Simulation summary

Crystal	System	Theory	Remark	Result
a-InGaZnO4 at a low density of 5.53 g/cm³	In atom (with a share of the trapped electrons; neighbours O at 2.16, 2.23, 2.28 and 2.42 Å; nearest metal In at 2.86 Å; 3.99 Å from the defect) at interstitial H (charge -1; as a hydroxyl; nearest metals Zn at 2.5 Å, Zn at 2.5 Å, In at 2.6 Å, Ga at 2.7 Å and Ga at 2.9 Å)	HSE06 on r2SCAN geometries	such values missed their lab check, which had only other elements; a learned potential made the glass; metals trap two of the electrons, and in HSE06 such forms are almost never as stable as charge +1; the sign means little, as η is near 1	indium-115 quadrupolar coupling C_Q 243 MHz; electric field gradient asymmetry parameter 0.94
amorphous In-Ga-Zn oxide (In:Ga:Zn = 1:3:2)	In atom (bonded to 5 O; 3.21 Å from the defect) at interstitial H (charge -1; as H on metal; nearest metals In at 1.8 Å, Ga at 2.7 Å, Ga at 2.7 Å, Zn at 2.8 Å and Zn at 2.9 Å)	r²SCAN	such values missed their lab check, which had only other elements; a learned potential made the glass; usually not the lowest form at this charge	indium-115 quadrupolar coupling C_Q 273 MHz; electric field gradient asymmetry parameter 0.21
a-InGaZnO (In:Ga:Zn = 10:1:1)	In atom (bonded to 5 O; 3.32 Å from the defect) at interstitial H (charge -1; as H on metal; nearest metals In at 1.8 Å, In at 1.8 Å, In at 3.2 Å, In at 3.3 Å and In at 3.5 Å)	HSE06 on r2SCAN geometries	such values missed their lab check, which had only other elements; a learned potential made the glass; usually not the lowest form at this charge; includes a lasting rearrangement of the glass; the sign means little, as η is near 1	indium-115 quadrupolar coupling C_Q -169 MHz
amorphous indium-gallium oxide (1:1 In:Ga)	In atom (bonded to 7 O at 2.12 to 2.40 Å), defect-free, quenched sample 4	LAK on r2SCAN geometries	such values missed their lab check, which had only other elements; a learned potential made the glass	indium-115 quadrupolar coupling C_Q -186 MHz
amorphous In-Zn oxide (In:Zn = 1:2)	In atom (bonded to 5 O; 3.27 Å from the defect) at an O vacancy holding one H (charge -1; as H on metal; the missing O was bonded to 4 In; nearest metals In at 1.9 Å, In at 2.2 Å, In at 2.3 Å, In at 2.7 Å and Zn at 2.9 Å)	LAK on r2SCAN geometries	such values missed their lab check, which had only other elements; a learned potential made the glass; it may ionize in a larger cell; metals trap two of the electrons, and in HSE06 such forms are almost never as stable as charge +1	indium-115 quadrupolar coupling C_Q -204 MHz
a-InGaZnO (In:Ga:Zn = 2:1:1)	In atom (bonded to 5 O at 2.03 to 2.31 Å), defect-free, quenched sample 1	r²SCAN	such values missed their lab check, which had only other elements; a learned potential made the glass	indium-115 quadrupolar coupling C_Q -118 MHz; electric field gradient asymmetry parameter 0.66
amorphous In-Ga-Zn oxide (In:Ga:Zn = 2:2:1)	In atom (bonded to 6 O; 3.38 Å from the defect) at interstitial H (charge +1; as a hydroxyl; nearest metals Ga at 2.3 Å, Ga at 2.5 Å, Ga at 2.5 Å, In at 2.6 Å and Zn at 3.0 Å)	LAK on r2SCAN geometries	such values missed their lab check, which had only other elements; a learned potential made the glass	indium-115 quadrupolar coupling C_Q -196 MHz
a-InGaZnO (In:Ga:Zn = 3:1:1)	In atom (bonded to 5 O at 2.06 to 2.18 Å), defect-free, quenched sample 1	r²SCAN	such values missed their lab check, which had only other elements; a learned potential made the glass	indium-115 quadrupolar coupling C_Q -211 MHz; electric field gradient asymmetry parameter 0.62
a-InGaZnO (In:Ga:Zn = 3:1:2)	In atom (bonded to 5 O at 2.05 to 2.37 Å), defect-free, quenched sample 7	LAK on r2SCAN geometries	such values missed their lab check, which had only other elements; a learned potential made the glass	indium-115 quadrupolar coupling C_Q 232 MHz
amorphous In-Ga oxide (In:Ga = 3:1)	In atom (bonded to 5 O and 1 H; to 6 O without the defect; 2.01 Å from the defect) at an O vacancy holding one H (charge +1; as H on metal; the missing O was bonded to 1 In and 2 Ga; nearest metals Ga at 1.7 Å, In at 2.2 Å, Ga at 2.4 Å, Ga at 2.7 Å and Ga at 3.5 Å)	LAK on r2SCAN geometries	such values missed their lab check, which had only other elements; a learned potential made the glass	indium-115 quadrupolar coupling C_Q 134 MHz
amorphous In2O3 (a-In2O3)	In atom (bonded to 5 O; 3.97 Å from the defect) at interstitial H (charge -1; as a hydroxyl; nearest metals In at 2.6 Å, In at 2.7 Å, In at 2.7 Å, In at 2.8 Å and In at 2.9 Å)	r²SCAN	such values missed their lab check, which had only other elements; a learned potential made the glass; it may ionize in a larger cell; metals trap two of the electrons, and in HSE06 such forms are almost never as stable as charge +1	indium-115 quadrupolar coupling C_Q -237 MHz; electric field gradient asymmetry parameter 0.60
amorphous In-Ga-Zn oxide (In:Ga:Zn = 5:1:3)	In atom (bonded to 6 O at 2.14 to 2.22 Å), defect-free, quenched sample 1	HSE06 on r2SCAN geometries	such values missed their lab check, which had only other elements; a learned potential made the glass	indium-115 quadrupolar coupling C_Q 120 MHz
a-InGaZnO (In:Ga:Zn = 1:1:4)	In atom (bonded to 5 O; 3.19 Å from the defect) at an O vacancy holding one H (charge +1; as H on metal; the missing O was bonded to 1 In, 1 Ga and 1 Zn; nearest metals In at 1.8 Å, Zn at 2.5 Å, Ga at 2.6 Å, In at 3.2 Å and Zn at 3.4 Å)	HSE06 on r2SCAN geometries	such values missed their lab check, which had only other elements; a learned potential made the glass	indium-115 quadrupolar coupling C_Q -316 MHz
amorphous In-Zn oxide (In:Zn = 5:1)	In atom (bonded to 6 O; 3.88 Å from the defect) at an O vacancy (charge 0; the missing O was bonded to 4 In; nearest metals In at 2.1 Å, In at 2.2 Å, In at 2.6 Å, In at 2.7 Å and Zn at 3.3 Å)	r²SCAN	such values missed their lab check, which had only other elements; a learned potential made the glass; the structure isn't a minimum in HSE06	indium-115 quadrupolar coupling C_Q 154 MHz; electric field gradient asymmetry parameter 0.88
amorphous In-Ga-Zn oxide (In:Ga:Zn = 4:2:3)	In atom (with a share of the trapped electrons; neighbours O at 2.20, 2.21, 2.33, 2.37 and 2.39 Å; nearest metal In at 3.18 Å; 2.86 Å from the defect) at interstitial H (charge -1; as a hydroxyl; nearest metals Zn at 2.5 Å, In at 2.7 Å, In at 2.7 Å, In at 2.9 Å and Ga at 3.1 Å)	LAK on r2SCAN geometries	such values missed their lab check, which had only other elements; a learned potential made the glass; it may ionize in a larger cell; metals trap two of the electrons, and in HSE06 such forms are almost never as stable as charge +1; the sign means little, as η is near 1	indium-115 quadrupolar coupling C_Q 83 MHz; electric field gradient asymmetry parameter 0.86
amorphous In-Ga-Zn oxide (In:Ga:Zn = 1:1:2)	In atom (bonded to 5 O and 1 H; to 5 O without the defect; 1.91 Å from the defect) at interstitial H (charge -1; as H on metal; nearest metals Zn at 1.7 Å, In at 1.9 Å, Zn at 3.2 Å, Ga at 3.3 Å and Ga at 3.3 Å)	LAK on r2SCAN geometries	such values missed their lab check, which had only other elements; a learned potential made the glass; usually not the lowest form at this charge	indium-115 quadrupolar coupling C_Q 157 MHz